Computed values

We ran r²SCAN on the (001) surface of HfZr3O8 (I-42m) (ending in 2 O over 2 Zr, from the bulk band edges) and found that its ionization energy is 8.17 eV.
When the Ca₆SnO₈(100) surface (Fm3̄m) (Ca₂SnO₄-terminated, with O beneath, from the bulk band edges) is calculated with HSE, the ionization energy is 5.88 eV.
We ran r²SCAN on the Ta₂NbO₇F(110) surface (Cmmm) (terminated by a half layer of F, with O beneath, from the bulk band edges) and found that its ionization energy is 7.84 eV.
We ran r2SCAN+rVV10 on the (111) surface of BaSr3S4 (P4/mmm) (ending in SrS over SrS and SrS, from the bulk band edges) and found that its ionization energy is 4.81 eV.